At the HSE level, the (Al_Mg–B_Mg) defect complex in MgO (remark: Al_Mg–B_Mg can rearrange into a lower defect) shows a (2+/+) level relative to the valence band maximum of 5.43 eV and a (2+/+) level's depth below the conduction band minimum of 1.11 eV.
At the HSE level, Sb on Zn's site in ZnSiSb2 (I-42d) (remark: further charges may be stable) shows a (2+/+) level relative to the valence band maximum of 0.25 eV, a (2+/+) level's depth below the conduction band minimum of 0.93 eV, a (+/-) level relative to the valence band maximum of 0.76 eV and a (+/-) level's depth below the conduction band minimum of 0.41 eV.
At the r2SCAN+rVV10 with HSE06 band edges level, a Zn_Ga center in defect chalcopyrite ZnGa2Te4 (I-4) (2c site (0, 0.5, 0.25)) shows a (0/-) level relative to the valence band maximum of 0.05 eV and a (0/-) level's depth below the conduction band minimum of 1.76 eV.
At the r2SCAN with HSE06 band edges level, In vacancy in BaIn2O4 (P21/m) (site 2e at 0.84 0.25 0.89) shows a (3+/2+) level relative to the valence band maximum of 0.18 eV, a (3+/2+) level's depth below the conduction band minimum of 3.52 eV, a (2+/+) level relative to the valence band maximum of 0.63 eV, a (2+/+) level's depth below the conduction band minimum of 3.07 eV, a (+/0) level relative to the valence band maximum of 0.86 eV and a (+/0) level's depth below the conduction band minimum of 2.84 eV.
According to HSE, a Mn_Cd center in monoclinic Cd3O2S (Cc) (Wyckoff site 4a, x = 0.06, y = 0.23, z = 0.51) has a (2+/+) level relative to the valence band maximum of 0.02 eV, a (2+/+) level's depth below the conduction band minimum of 1.12 eV, a (+/0) level relative to the valence band maximum of 0.61 eV and a (+/0) level's depth below the conduction band minimum of 0.54 eV.
At the r2SCAN with HSE06 band edges level, a V_O center in hexagonal Mg2Ti3O8 (P6_3mc) (6c site (0.16, 0.84, 0.27)) (remark: further charges may be stable) shows a (2+/+) level relative to the valence band maximum of 3.38 eV and a (2+/+) level's depth below the conduction band minimum of 1.01 eV.
According to HSE, a Se_i center in orthorhombic Cd4TeSe3 (Pmm2) (remark: further charges may be stable) has a (2+/0) level relative to the valence band maximum of 0.37 eV and a (2+/0) level's depth below the conduction band minimum of 0.92 eV.
According to r2SCAN with HSE06 band edges, interstitial H in orthorhombic-I ZrO2 (Pbca) has a (+/-) level relative to the valence band maximum of 4.12 eV and a (+/-) level's depth below the conduction band minimum of 1.25 eV.
At the r2SCAN with HSE06 band edges level, La on Ca's site in Na2CaZrSi2O7F2 (P21/c) (remark: further charges may be stable) shows a (+/0) level relative to the valence band maximum of 5.21 eV and a (+/0) level's depth below the conduction band minimum of 1.53 eV.
According to HSE, interstitial Na in NaSmSe2 (R-3m) (remark: 4f levels left out) has a (+/0) level relative to the valence band maximum of 2.50 eV and a (+/0) level's depth below the conduction band minimum of 0.04 eV.
At the r2SCAN with HSE06 band edges level, a Tb_Nd center in monoclinic NdEr3S6 (P2_1/m) (remark: 4f levels left out) shows a (2+/0) level relative to the valence band maximum of 0.00 eV and a (2+/0) level's depth below the conduction band minimum of 1.80 eV.
At the r2SCAN with HSE06 band edges level, a H_N center in AlN shows a (2+/0) level relative to the valence band maximum of 3.26 eV, a (2+/0) level's depth below the conduction band minimum of 2.34 eV, a (0/-) level relative to the valence band maximum of 4.89 eV, a (0/-) level's depth below the conduction band minimum of 0.71 eV, a (-/2-) level relative to the valence band maximum of 5.38 eV and a (-/2-) level's depth below the conduction band minimum of 0.22 eV.